DFT results

Compound & Functional & Remark & Result \\
\hline
splitting of adsorbed Ta(NH2)Br5 into adsorbed Ta(NH)Br5 and one hydrogen adatom on the nitrogen-terminated (10-11) plane of epsilon-phase TaN & r2SCAN+rVV10//rev-vdW-DF2 & the same calculation in rev-vdW-DF2 missed its lab check; a lower path, on which other bonds change too, may exist; the barrier may be far too high, as the path may not begin at the reactant's lowest pose & activation barrier from the adsorbed reactant 0.88 eV \\
the reaction CH3C* → CH2C* + H* on Rh(211) & r2SCAN+rVV10//rev-vdW-DF2 & the same calculation in rev-vdW-DF2 missed its lab check; the slab's lower magnetic state isn't used & activation barrier from the adsorbed reactant 0.64 eV \\
bond scission of adsorbed MoO2Br2 that gives MoOBr2* and O* on molybdenum (110) & optB88-vdW//rev-vdW-DF2 & the same calculation in rev-vdW-DF2 missed its lab check; it probably has a faster way to split; further bonds break past the saddle & activation barrier from the adsorbed reactant 0.34 eV; energy of the transition state relative to the gas-phase reactant -5.03 eV \\
the reaction cyclo[CCHCHCHCH]* → CHCHCHCHC* on Si-terminated PtSi(011) (axes b < a < c) & RPBE//rev-vdW-DF2 & - & activation barrier from the adsorbed reactant 2.14 eV \\
reaction AlCpCl* → Al(Cp)* + Cl* on Al/Ni-terminated NiAl(110) & optB88-vdW//rev-vdW-DF2 & the same calculation in rev-vdW-DF2 missed its lab check & activation barrier from the adsorbed reactant 0.16 eV \\
surface step BHOC(CF3)(CHC(CF3)(O))* → BOC(CF3)(CHC(CF3)(O))* + H* on the Ru(0001) surface & RPBE//rev-vdW-DF2 & - & activation barrier from the adsorbed reactant 0.21 eV \\
the reaction Ti(CH3)(Cp)* → Ti(Cp)* + CH3* on Si-terminated C49-TiSi2(021) (axes a < c < b) & r2SCAN+rVV10//rev-vdW-DF2 & the same calculation in rev-vdW-DF2 missed its lab check & activation barrier from the adsorbed reactant 0.33 eV \\
loss of one H atom from adsorbed CH3CH2CH to the surface, forming CH3CH2C* and H*, on Al-terminated CuAl2(001) (θ phase) & rev-vdW-DF2 & this method missed its lab check; the surface itself rearranges & activation barrier from the adsorbed reactant 1.35 eV \\